| Compound | Space group | Case | Functional | Remark | Result |
|---|---|---|---|---|---|
| orthorhombic Ca$_{2}$Zn$_{5}$Si | Amm2 | (013)-oriented surface | r²SCAN | - | surface energy 0.96 J/m2 |
| orthorhombic SiS$_{2}$ | - | - | r2SCAN+D3 | - | chain binding energy 115 meV/Å |
| trigonal Fe$_{3}$Al$_{2}$Si | P-3m1 | (10-12)-oriented surface | r²SCAN | - | COOH adsorption energy using the regularized-restored SCAN (r²SCAN) functional -1.67 eV; HCOO adsorption energy using the regularized-restored SCAN (r²SCAN) functional -2.30 eV; E$_{ads}$(COOH) − E$_{ads}$(HCOO) (r2SCAN) 0.63 eV |
| rhombohedral BiGaO$_{3}$ | R3c | - | r²SCAN | - | atomic volume 12.2 Å³/atom |
| tetragonal ZrTiN$_{2}$ | P4/mmm | (110)-oriented surface | r²SCAN | on (110), N next to Zr, H to N | r²SCAN co-adsorption energy of adjacent NH$_{3}$ fragments -0.27 eV |
| Sr2B2O5 | P21/c | (100) surface, on: cation | r²SCAN | - | E$_{ads}$(H$_{2}$O) on a metal or metalloid ion -1.10 eV; E$_{ads}$(NH$_{3}$) on a metal or metalloid ion -0.77 eV; cation-site adsorption energy of H$_{2}$O relative to that of NH$_{3}$ -0.34 eV |
| rhombohedral YSbSe$_{3}$ | R3m | - | r2SCAN+D4 | - | computed bandgap 1.09 eV |
| tetragonal Sc$_{3}$Bi$_{2}$Te | I4/mmm | - | r²SCAN | - | D$_{calc}$ 7.08 g/cm^3; energy relative to competing phases 23 meV/atom; cohesive energy per atom 4.14 eV atom⁻¹; density of states at the Fermi level 0.39 per eV per atom |
| MgSiF6 | R-3 | - | G0W0 from r2SCAN | - | computed G0W0+SOC direct band gap 13.92 eV; computed energy of the minimum direct gap above E$_{g}$ in G₀W₀ with SO coupling 0.00 eV |
| TaZn2Al | P4/mmm | (111) surface | r²SCAN | - | work function 4.71 eV |
| monoclinic ZrTe$_{3}$ | P2$_{1}$/m | - | optB86b-vdW | - | net magnetization 0.00 μB per atom |
| monoclinic Hf$_{3}$TiN$_{2}$ | C2/m | - | r²SCAN | - | D$_{calc}$ 11.54 g/cm^3; energy relative to competing phases 52 meV/atom; cohesive energy per atom 6.90 eV atom⁻¹; density of states at the Fermi level 0.48 per eV per atom |